Hf0.5Zr0.5O2 on SiO2 (both amorphous), Si atom (bonded to 3 O at 1.63 to 1.68 Å and 1 Si at 2.58 Å; 1.4 Å from the defect's centre; 2.0 Å into the amorphous SiO2 from the interface) at an O vacancy (charge 0; 3.1 Å into the amorphous SiO2 from the interface) in a stack by PBEsol ΔSCF on HSE06 geometries (remark: atoms' shifts narrowly missed their lab check; one small model of the interface; the frozen core made Si's shifts 12% too large in test molecules) -> Si 2p BE shift vs. the same atom without the defect -0.68 eV, initial-state contribution to the Si 2p core-level shift relative to the same atom without the defect -0.10 eV, screening part of the defect-induced Si 2p core-level shift (same atom, with vs. without the defect) -0.58 eV
amorphous SiO2 layer between (001)-oriented TiN electrodes with an additional 1.7 oxygen atoms per square nanometre, Si atom (bonded to 4 O at 1.58 to 1.69 Å; bonded to the added O; 2.8 Å into the amorphous SiO2 from the electrode's outer plane) at interstitial O (1.8 Å into the amorphous SiO2 from the electrode's outer plane) in a stack by PBEsol ΔSCF on r2SCAN geometries (remark: atoms' shifts narrowly missed their lab check; one small model of the interface; the frozen core made Si's shifts 12% too large in test molecules) -> Si 2p BE shift vs. the same atom without the defect 0.10 eV, initial-state contribution to the Si 2p core-level shift relative to the same atom without the defect -0.40 eV, screening part of the defect-induced Si 2p core-level shift (same atom, with vs. without the defect) 0.50 eV
zinc-blende AlAs, Si-Si pair (Si_Al–Si_Al), charge 0, atom: Si with 4 As at 2.34 to 2.41 Å, part of the defect by PBEsol ΔSCF on r2SCAN geometries (remark: such values missed their lab check; one k-point can split like atoms by about 0.3 eV; the frozen core may make Si's shifts 10 to 20% too large) -> Si 2p BE shift referenced to the silicon-on-aluminum defect with charge +1 -0.50 eV
SiO2 on the Si3N4 substrate, Si atom (bonded to 4 N at 1.73 to 1.80 Å; 1.7 Å from the defect's centre; 3.8 Å into the amorphous Si3N4 from the interface) at an N dangling bond (backed by two Si) (charge +1; spin moment 2 μB; 4.5 Å into the amorphous Si3N4 from the interface) in a stack by HSE06 ΔSCF (remark: atoms' shifts narrowly missed their lab check; one small model of the interface; the mean of any spin-split line; its carriers may lie in a trap of the stack's own; this charge may be bound only by the small cell; the frozen core made Si's shifts 12% too large in test molecules) -> Si 2p BE shift (reference: mean peak position inside the amorphous Si3N4, defect absent) 0.45 eV
Si2N2O on Si(001), Si atom (bonded to 1 F at 1.57 Å, 1 O at 1.66 Å and 2 N at 1.69 to 1.74 Å; bonded to the added F; 3.4 Å into the amorphous Si2N2O from the interface) at a Si dangling bond (backed by two N and one O) with added F (charge 0; 3.2 Å into the amorphous Si2N2O from the interface) in a stack by HSE06 ΔSCF (remark: atoms' shifts narrowly missed their lab check; one small model of the interface; the frozen core made Si's shifts 12% too large in test molecules; includes this model's interface dipole) -> binding-energy shift of the Si 2p photoemission line from its mean position in the defect-free Si interior 3.54 eV
Si3N4 on polar Al0.25Ga0.75N surfaces, Si atom (bonded to 4 N at 1.68 to 1.88 Å; 2.4 Å from the defect's centre; 4.4 Å into the amorphous Si3N4 from the interface at the N face (000-1) of Al0.25Ga0.75N) at an N vacancy (charge +3; 5.3 Å into the amorphous Si3N4 from the interface at the N face (000-1) of Al0.25Ga0.75N) in a stack by r2SCAN ΔSCF on HSE06 geometries (remark: atoms' shifts narrowly missed their lab check; one small model of the interface; includes a wider rearrangement of the stack; atoms move off their sites; the frozen core made Si's shifts 12% too large in test molecules) -> Si 2p BE shift vs. the same atom without the defect 1.12 eV
HfO2 on SiO2 (both amorphous), Si atom (bonded to 4 O at 1.59 to 1.71 Å; 3.8 Å from the defect's centre; 0.9 Å into the amorphous SiO2 from the interface) at interstitial O (charge 0; 0.7 Å into the amorphous SiO2 from the interface) in a stack by PBEsol ΔSCF on HSE06 geometries (remark: atoms' shifts narrowly missed their lab check; one small model of the interface; includes a wider rearrangement of the stack; atoms move off their sites; the frozen core made Si's shifts 12% too large in test molecules) -> Si 2p BE shift vs. the same atom without the defect -0.08 eV, initial-state contribution to the Si 2p core-level shift relative to the same atom without the defect -0.08 eV, screening part of the defect-induced Si 2p core-level shift (same atom, with vs. without the defect) 0.00 eV
4H-SiC (space group P63mc), C-Cl pair (C_Si–Cl_C), 4H polytype, charge +3, on the Si site with 4 C at 1.88 to 1.89 Å and the C site with 4 Si at 1.88 to 1.90 Å, atom: Si with 3 C at 1.82 Å and 1 Cl at 2.22 Å, 2.2 Å from the defect by r2SCAN ΔSCF (remark: such values missed their lab check; the frozen core may make Si's shifts 10 to 20% too large) -> Si 2p XPS chemical shift vs. the equivalent site in the defect-free crystal 1.95 eV, Si 2p core-level binding energy shift relative to the average over Si sites in the perfect crystal 1.93 eV, initial-state contribution to the Si 2p core-level shift relative to the same site in the perfect crystal 1.93 eV, final-state relaxation contribution to the Si 2p BE shift from the perfect-lattice value at the same site 0.02 eV
CuAu-I ordered In0.5Ga0.5As (space group P-4m2), Be-Si pair (Be_Ga–Si_In), In and Ga in alternate (001) planes (the real alloy is mostly random), charge 0, atom: Si with 4 As at 2.40 to 2.42 Å, part of the defect by HSE06 ΔSCF on r2SCAN geometries (remark: such values missed their lab check; one k-point can split like atoms by about 0.3 eV; the frozen core may make Si's shifts 10 to 20% too large) -> Si 2p BE shift referenced to the silicon-on-gallium defect with charge +1 -0.35 eV
HfO2-on-SiO2 dielectric stack on the (001) surface of silicon, Si atom (bonded to 3 O at 1.61 to 1.70 Å and 1 Si at 2.38 Å; 1.1 Å from the defect's centre; 1.2 Å into the amorphous SiO2 from the SiO2/HfO2 interface nearest the channel's upper face) at an O vacancy (charge 0; 1.6 Å into the amorphous SiO2 from the SiO2/HfO2 interface nearest the channel's upper face) in a stack by PBEsol ΔSCF on HSE06 geometries (remark: atoms' shifts narrowly missed their lab check; one small model of the interface; a final state kept from drawing electrons into an empty level; the frozen core made Si's shifts 12% too large in test molecules; includes this model's interface dipole) -> binding-energy shift of the Si 2p photoemission line from its mean position in the defect-free Si interior 3.03 eV, ΔE_init(Si 2p) relative to the mean binding energy inside the defect-free Si 1.43 eV, contribution of final-state effects to ΔEB(Si 2p), measured from the mean EB inside the Si without the defect 1.60 eV
SiO2 on the polar faces of GaN, Si atom (bonded to 3 O at 1.57 to 1.67 Å and 1 N at 1.80 Å; 2.1 Å from the defect's centre; 1.1 Å into the amorphous SiO2 from the interface at the N face (000-1) of GaN) at an O vacancy (charge +2; 1.3 Å into the amorphous SiO2 from the interface at the N face (000-1) of GaN) in a stack by PBEsol ΔSCF on HSE06 geometries (remark: atoms' shifts narrowly missed their lab check; one small model of the interface; includes a wider rearrangement of the stack; the frozen core made Si's shifts 12% too large in test molecules) -> Si 2p BE shift vs. the same atom without the defect 1.26 eV, initial-state contribution to the Si 2p core-level shift relative to the same atom without the defect 1.34 eV, screening part of the defect-induced Si 2p core-level shift (same atom, with vs. without the defect) -0.08 eV
epi-Si0.75Ge0.25 on (001) Si with no strain relaxation, Si atom (bonded to 3 Si at 2.35 Å and 1 Ge at 2.39 Å; 2.4 Å from the defect's centre; 7.6 Å into the Si0.75Ge0.25 from the other interface) at interstitial H (charge -1; 7.8 Å into the Si0.75Ge0.25 from the interface) in a stack by HSE06 ΔSCF (remark: atoms' shifts narrowly missed their lab check; one small model of the interface; the frozen core made Si's shifts 12% too large in test molecules) -> Si 2p core-level shift (CLS) from the mean binding energy inside the Si0.75Ge0.25 in the absence of the defect -0.33 eV
SiO2 on 4H-SiC(11-20), Si atom (bonded to 3 C at 1.84 to 1.87 Å and 1 O at 1.84 Å; 1.9 Å from the defect's centre; 2.3 Å into the 4H-SiC from the interface) at a C vacancy (charge +2; 2.2 Å into the 4H-SiC from the interface) in a stack by HSE06 ΔSCF (remark: atoms' shifts narrowly missed their lab check; one small model of the interface; atoms move off their sites; the frozen core made Si's shifts 12% too large in test molecules) -> Si 2p BE shift vs. the same atom without the defect 1.86 eV
Hf0.5Zr0.5O2/SiO2 on Si(001), Si atom (bonded to 1 O at 1.68 Å and 3 Si at 2.39 to 2.49 Å; 1.3 Å from the defect's centre; 0.3 Å into the Si from the Si/SiO2 interface at the channel's upper face) at an O vacancy (charge 0; 0.1 Å into the amorphous SiO2 from the Si/SiO2 interface at the channel's upper face) in a stack by PBEsol ΔSCF on HSE06 geometries (remark: atoms' shifts narrowly missed their lab check; one small model of the interface; the frozen core made Si's shifts 12% too large in test molecules) -> binding-energy shift of the Si 2p photoemission line from its mean position in the defect-free Si interior 1.22 eV, ΔE_init(Si 2p) relative to the mean binding energy inside the defect-free Si 1.00 eV, contribution of final-state effects to ΔEB(Si 2p), measured from the mean EB inside the Si without the defect 0.22 eV
Si3N4 on polar GaN surfaces, Si atom (bonded to 3 N at 1.73 to 1.77 Å and 1 Si at 2.38 Å; 1.4 Å from the defect's centre; 5.7 Å into the amorphous Si3N4 from the interface at the N face (000-1) of GaN) at an N vacancy (charge +1; 5.3 Å into the amorphous Si3N4 from the interface at the N face (000-1) of GaN) in a stack by r2SCAN ΔSCF on HSE06 geometries (remark: atoms' shifts narrowly missed their lab check; one small model of the interface; includes a wider rearrangement of the stack; atoms move off their sites; a bond of the stack has broken; the frozen core made Si's shifts 12% too large in test molecules) -> Si 2p BE shift (reference: mean peak position inside the amorphous Si3N4, defect absent) -0.66 eV
SiO2/Si(111) interface, Si atom (bonded to 1 F at 1.61 Å, 2 O at 1.63 Å and 1 Si at 2.32 Å; bonded to the added F; 1.3 Å into the amorphous SiO2 from the interface) at a Si dangling bond (backed by two O and one Si) with added F (charge 0; 1.6 Å into the amorphous SiO2 from the interface) in a stack by HSE06 ΔSCF (remark: atoms' shifts narrowly missed their lab check; one small model of the interface; the frozen core made Si's shifts 12% too large in test molecules) -> Si 2p BE shift vs. the same atom without the defect 1.01 eV
wurtzite AlN (space group P63mc), Si on Al's site next to Y on Al's site, charge +1, atom: Si with 4 N at 1.73 to 1.79 Å, part of the defect by r2SCAN ΔSCF (remark: such values missed their lab check; the frozen core may make Si's shifts 10 to 20% too large) -> Si 2p BE shift referenced to the silicon-on-aluminum defect with charge +1 -0.15 eV, initial-state Si 2p binding-energy shift with respect to the Si_Al defect with charge +1 -0.15 eV, final-state contribution to the Si 2p core-level shift relative to Si on the Al site in charge state +1 0.00 eV
SiO2/Si0.5Ge0.5(001) strained to Si, Si atom (bonded to 1 H at 1.67 Å, 1 O at 1.70 Å, 2 Si at 2.31 to 2.32 Å and 1 Ge at 2.36 Å; bonded to the added H; 2.5 Å into the Si0.5Ge0.5 from the interface) at interstitial H (charge -1; 3.3 Å into the Si0.5Ge0.5 from the interface) in a stack by r2SCAN ΔSCF on HSE06 geometries (remark: atoms' shifts narrowly missed their lab check; one small model of the interface; the alloy is an ordered stand-in; the frozen core made Si's shifts 12% too large in test molecules) -> Si 2p BE shift vs. the same atom without the defect -0.98 eV
HfO2/Si(001) interface, Si atom (bonded to 1 O at 1.68 Å and 2 Si at 2.41 Å; 2.2 Å from the defect's centre; 0.2 Å into the Si from the interface) at an O vacancy with added 2 H (charge +2; 1.4 Å into the amorphous HfO2 from the interface) in a stack by HSE06 ΔSCF (remark: atoms' shifts narrowly missed their lab check; one small model of the interface; the passivant doesn't stay bonded at the defect; the frozen core made Si's shifts 12% too large in test molecules) -> binding-energy shift of the Si 2p photoemission line from its mean position in the defect-free Si interior 1.33 eV
Al2O3 on SiO2 (both amorphous), Si atom (bonded to 4 O at 1.60 to 1.62 Å; 3.4 Å from the defect's centre; 4.1 Å into the amorphous SiO2 from the interface) at interstitial H (charge +1; 3.3 Å into the amorphous SiO2 from the interface) in a stack by HSE06 ΔSCF (remark: atoms' shifts narrowly missed their lab check; one small model of the interface; the frozen core made Si's shifts 12% too large in test molecules) -> Si 2p BE shift (reference: mean peak position inside the amorphous SiO2, defect absent) 0.78 eV
SiO2/Si0.75Ge0.25(001) strained to Si, Si atom (bonded to 3 Si at 2.37 to 2.38 Å; 3.8 Å from the defect's centre; 1.7 Å into the Si0.75Ge0.25 from the interface) at a Si vacancy (charge 0; 2.0 Å into the Si0.75Ge0.25 from the interface) in a stack by HSE06 ΔSCF (remark: atoms' shifts narrowly missed their lab check; one small model of the interface; the alloy is an ordered stand-in; atoms move off their sites; the frozen core made Si's shifts 12% too large in test molecules) -> Si 2p core-level shift (CLS) from the mean binding energy inside the Si0.75Ge0.25 in the absence of the defect -0.71 eV
HfO2/SiO2/Si0.75Ge0.25(001) (channel strained to Si), Si atom (bonded to 1 H at 1.48 Å and 3 Si at 2.32 to 2.35 Å; bonded to the added H; 4.7 Å into the Si0.75Ge0.25 from the Si0.75Ge0.25/SiO2 interface at the channel's upper face) at N on Si's site with added H (charge 0; 3.2 Å into the Si0.75Ge0.25 from the Si0.75Ge0.25/SiO2 interface at the channel's upper face) in a stack by r2SCAN ΔSCF on HSE06 geometries (remark: atoms' shifts narrowly missed their lab check; one small model of the interface; the alloy is an ordered stand-in; the frozen core made Si's shifts 12% too large in test molecules) -> Si 2p BE shift vs. the same atom without the defect -0.31 eV
SiO2 on InGaZnO4 (both amorphous, model 2), Si atom (bonded to 4 O at 1.58 to 1.77 Å; 3.1 Å from the defect's centre; 5.5 Å into the amorphous SiO2 from the interface) at an O vacancy with added H (charge +3; 4.6 Å into the amorphous SiO2 from the interface) in a stack by HSE06 ΔSCF (remark: atoms' shifts narrowly missed their lab check; one small model of the interface; includes a wider rearrangement of the stack; atoms move off their sites; the passivant doesn't stay bonded at the defect; the frozen core made Si's shifts 12% too large in test molecules) -> Si 2p BE shift (reference: mean peak position inside the amorphous SiO2, defect absent) 2.78 eV
epi-Si0.5Ge0.5 on (001) Si with no strain relaxation, Si atom (bonded to 2 Si at 2.35 to 2.48 Å and 1 Ge at 2.40 Å; 2.1 Å from the defect's centre; 6.3 Å into the Si0.5Ge0.5 from the interface) at a Ge vacancy (charge 0; 4.9 Å into the Si0.5Ge0.5 from the interface) in a stack by r2SCAN ΔSCF on HSE06 geometries (remark: atoms' shifts narrowly missed their lab check; one small model of the interface; the frozen core made Si's shifts 12% too large in test molecules) -> Si 2p core-level shift (CLS) from the mean binding energy inside the Si0.5Ge0.5 in the absence of the defect -0.08 eV
ZrSiO4 (space group I41/amd), oxygen divacancy (V_O–V_O), charge -2, atom: Si with 3 O at 1.70 to 1.71 Å, 1.3 Å from the defect by r2SCAN ΔSCF (remark: such values missed their lab check; the frozen core may make Si's shifts 10 to 20% too large) -> Si 2p core-electron binding energy shift (ΔCEBE) relative to the pristine lattice -2.02 eV, Si 2p BE shift due to initial-state effects, relative to the perfect lattice -1.22 eV, final-state contribution to the Si 2p core-level shift relative to the perfect crystal -0.80 eV
Si4O5N2/Si(001) interface, Si atom (bonded to 2 O at 1.62 to 1.64 Å and 2 N at 1.70 to 1.78 Å; bonded to the added O; 3.5 Å into the amorphous Si4O5N2 from the interface) at an N dangling bond (backed by two Si) with O in place of the N (charge 0; 3.6 Å into the amorphous Si4O5N2 from the interface) in a stack by PBEsol ΔSCF on HSE06 geometries (remark: atoms' shifts narrowly missed their lab check; one small model of the interface; the frozen core made Si's shifts 12% too large in test molecules; includes this model's interface dipole) -> binding-energy shift of the Si 2p photoemission line from its mean position in the defect-free Si interior 2.91 eV, ΔE_init(Si 2p) relative to the mean binding energy inside the defect-free Si 1.18 eV, contribution of final-state effects to ΔEB(Si 2p), measured from the mean EB inside the Si without the defect 1.73 eV
beta-Si3N4, Hf-vacancy pair (Hf_Si–V_N), charge -3, on the N site with 3 Si at 1.73 to 1.74 Å, atom: Si with 3 N at 1.82 to 1.84 Å, 1.6 Å from the defect by HSE06 ΔSCF on r2SCAN geometries (remark: such values missed their lab check; the frozen core may make Si's shifts 10 to 20% too large) -> Si 2p core-electron binding energy shift (ΔCEBE) relative to the pristine lattice -3.39 eV